With ωB97M-V without VV10//ωB97X-D3(BJ), we obtain for gaseous AlMe(NMe2)2 (name: bis(dimethylamido)(methyl)aluminium) a dipole moment of 0.17 D.

Calculations on an isolated neutral He–Sb atom pair (positive sign corresponds to δ+ on Sb, lowest electronic state obtained) with scalar-relativistic r2SCAN yield a dipole moment (1.4 Å apart) of -1.25 D, a dipole moment (1.5 Å apart) of -1.14 D, a dipole moment (1.6 Å apart) of -1.02 D, a dipole moment (1.8 Å apart) of -0.79 D, a dipole moment (2 Å apart) of -1.43 D and a dipole moment (2.2 Å apart) of -1.04 D.

With PBE0-D3(BJ), we obtain for gaseous Zr(NMe2)4(CO) a dipole moment of 0.45 D, a HOMO energy of -5.53 eV, a theoretical HOMO-LUMO gap of 4.55 eV, a zero-point energy of 870.2 kJ/mol, a standard entropy at 298 K of 676 J/(mol K) and a harmonic wavenumber of the strongest infrared band of 2960 cm-1.

Calculations on gaseous RhH(SiH3)(acac)(CO) (acac: acetylacetonate) with ωB97X-D3(BJ) yield a dipole moment of 2.94 D.

Calculations on gaseous TaF5(OMe2) (name: (dimethyl ether)pentafluorotantalum) with ωB97M-V without VV10//ωB97X-D3(BJ) yield a dipole moment of 5.35 D.

With scalar-relativistic r2SCAN, we obtain for an isolated pair of neutral Ni and Tc atoms (lowest electronic state found, positive if the Tc end is positive) a dipole moment (0.7 Å apart) of 2.80 D, a dipole moment (0.8 Å apart) of 2.93 D, a dipole moment (0.9 Å apart) of 2.72 D, a dipole moment (1 Å apart) of 2.45 D, a dipole moment (1.1 Å apart) of 2.61 D and a dipole moment (1.2 Å apart) of 2.51 D.

With ωB97M-V without VV10//ωB97X-D3(BJ), we obtain for gaseous SiHClBrI (name: bromochloroiodosilane) a dipole moment of 0.66 D.

With ωB97X-D3(BJ), we obtain for gaseous C6H5NHSiH2OSiH2OH a dipole moment of 1.92 D.

Calculations on gaseous SeMe(NEt2) with PBE0-D3(BJ) yield a dipole moment of 1.70 D, a HOMO energy of -6.13 eV, a theoretical HOMO-LUMO gap of 5.81 eV, a zero-point energy of 462.2 kJ/mol, a standard entropy at 298 K of 413 J/(mol K) and a harmonic wavenumber of the strongest infrared band of 2959 cm-1.

Calculations on gaseous SiHCl2OCHO with ωB97X-D3(BJ) yield a dipole moment of 1.41 D.

Calculations on gaseous BCl2(NEtMe) (name: dichloro(ethylmethylamino)borane) with ωB97M-V without VV10//ωB97X-D3(BJ) yield a dipole moment of 3.17 D.

Calculations on gaseous TaH2F2 (name: difluorodihydridotantalum) with ωB97M-V without VV10//ωB97X-D3(BJ) yield a dipole moment of 1.26 D.

With scalar-relativistic r2SCAN, we obtain for an isolated pair of neutral Ti and Zr atoms (lowest electronic state found, positive if the Zr end is positive) a dipole moment (2 Å apart) of 0.07 D.

With PBE0-D3(BJ), we obtain for gaseous InBr3(thf) (thf: tetrahydrofuran) a dipole moment of 6.13 D, a HOMO energy of -8.06 eV, a theoretical HOMO-LUMO gap of 6.11 eV, a zero-point energy of 318.7 kJ/mol, a standard entropy at 298 K of 504 J/(mol K) and a harmonic wavenumber of the strongest infrared band of 891 cm-1.

Calculations on gaseous Al(C16H27N2)(Me)2 (C16H27N2 has SMILES CC(C)(C)C[N-]c1ccccc1NCC(C)(C)C) (from the crystal with space group P-1, 2 formula units per primitive cell) with rev-vdW-DF2 yield a dipole moment of 3.24 D, a mean Al-N bond length of 1.967 Å and a mean Al-C bond length of 1.979 Å.

Calculations on an isolated pair of neutral Na and La atoms (lowest electronic state found, positive if the La end is positive) with scalar-relativistic r2SCAN yield a dipole moment (0.5 Å apart) of 0.13 D, a dipole moment (0.6 Å apart) of 4.51 D, a dipole moment (0.7 Å apart) of 5.81 D, a dipole moment (0.8 Å apart) of 3.62 D, a dipole moment (0.9 Å apart) of 4.08 D and a dipole moment (1 Å apart) of 4.06 D.

Calculations on gaseous AlCl2(NEt2) with PBE0-D3(BJ) yield a dipole moment of 2.50 D, a HOMO energy of -6.80 eV, a theoretical HOMO-LUMO gap of 5.98 eV, a zero-point energy of 375.0 kJ/mol, a standard entropy at 298 K of 438 J/(mol K) and a harmonic wavenumber of the strongest infrared band of 608 cm-1.

With ωB97M-V without VV10//ωB97X-D3(BJ), we obtain for gaseous La(SMe)3 (name: tris(methanethiolato)lanthanum) a dipole moment of 0.04 D.

With ωB97M-V without VV10//ωB97X-D3(BJ), we obtain for gaseous SbF4 (name: antimony tetrafluoride) a dipole moment of 2.10 D.

Calculations on gaseous SnMe(vinyl) (name: methyl(vinyl)tin) with ωB97M-V without VV10//ωB97X-D3(BJ) yield a dipole moment of 0.33 D.

Calculations on an isolated neutral Cl–Cd atom pair (positive sign corresponds to δ+ on Cd, lowest electronic state obtained) with scalar-relativistic r2SCAN yield a dipole moment (2.2 Å apart) of 2.65 D.

With PBE0-D3(BJ), we obtain for gaseous HfCp(OH)3 a dipole moment of 2.93 D, a HOMO energy of -7.31 eV, a theoretical HOMO-LUMO gap of 6.95 eV, a zero-point energy of 318.0 kJ/mol, a standard entropy at 298 K of 472 J/(mol K) and a harmonic wavenumber of the strongest infrared band of 352 cm-1.

With ωB97M-V without VV10//ωB97X-D3(BJ), we obtain for gaseous Mn(MeCp)(CO)2 (name: dicarbonyl(methylcyclopentadienyl)manganese) (remark: a ground state's spin is unsure) a dipole moment of 1.79 D.

Calculations on gaseous GeCl2(NMe3) (name: dichloro(trimethylamine)germanium) with ωB97M-V without VV10//ωB97X-D3(BJ) yield a dipole moment of 6.09 D.

Calculations on gaseous CuCp(thf) (thf: tetrahydrofuran) with PBE0-D3(BJ) yield a dipole moment of 5.68 D, a HOMO energy of -5.15 eV, a theoretical HOMO-LUMO gap of 4.67 eV, a zero-point energy of 529.6 kJ/mol, a standard entropy at 298 K of 451 J/(mol K) and a harmonic wavenumber of the strongest infrared band of 741 cm-1.

With scalar-relativistic r2SCAN, we obtain for an isolated neutral Rb–Ta atom pair (positive sign corresponds to δ+ on Ta, lowest electronic state obtained) a dipole moment (2.4 Å apart) of -6.49 D, a dipole moment (2.6 Å apart) of -6.74 D and a dipole moment (2.8 Å apart) of -7.12 D.

With PBE0-D3(BJ), we obtain for gaseous Rh(tfac)3 (tfac: trifluoroacetylacetonato) a dipole moment of 3.83 D, a HOMO energy of -7.04 eV, a theoretical HOMO-LUMO gap of 4.97 eV, a zero-point energy of 718.9 kJ/mol, a standard entropy at 298 K of 818 J/(mol K) and a harmonic wavenumber of the strongest infrared band of 1670 cm-1.

Calculations on an isolated neutral Sc–Tc atom pair (positive sign corresponds to δ+ on Tc, lowest electronic state obtained) with scalar-relativistic r2SCAN yield a dipole moment (0.6 Å apart) of -4.08 D, a dipole moment (0.7 Å apart) of -2.83 D, a dipole moment (0.8 Å apart) of -1.60 D, a dipole moment (0.9 Å apart) of 0.45 D, a dipole moment (1 Å apart) of 1.27 D and a dipole moment (1.1 Å apart) of 1.04 D.

With scalar-relativistic r2SCAN, we obtain for an isolated neutral Na–Ge atom pair (positive sign corresponds to δ+ on Ge, lowest electronic state obtained) a dipole moment (0.45 Å apart) of -0.28 D, a dipole moment (0.5 Å apart) of 0.41 D, a dipole moment (0.6 Å apart) of -0.83 D, a dipole moment (0.7 Å apart) of -3.70 D, a dipole moment (0.8 Å apart) of -3.94 D and a dipole moment (0.9 Å apart) of -4.11 D.

With PBE0-D3(BJ), we obtain for gaseous TiF4(py) (py: pyridine) a dipole moment of 7.12 D, a HOMO energy of -8.60 eV, a theoretical HOMO-LUMO gap of 6.28 eV, a zero-point energy of 265.1 kJ/mol, a standard entropy at 298 K of 443 J/(mol K) and a harmonic wavenumber of the strongest infrared band of 728 cm-1.

Calculations on gaseous TiCpCl3 with ωB97X-D3(BJ) yield a dipole moment of 4.82 D.

Calculations on an isolated neutral S–Cr atom pair (positive sign corresponds to δ+ on Cr, lowest electronic state obtained) with scalar-relativistic r2SCAN yield a dipole moment (1.1 Å apart) of -0.23 D, a dipole moment (1.2 Å apart) of 0.59 D, a dipole moment (1.3 Å apart) of 0.68 D, a dipole moment (1.4 Å apart) of 1.66 D, a dipole moment (1.5 Å apart) of 2.15 D and a dipole moment (1.6 Å apart) of 2.66 D.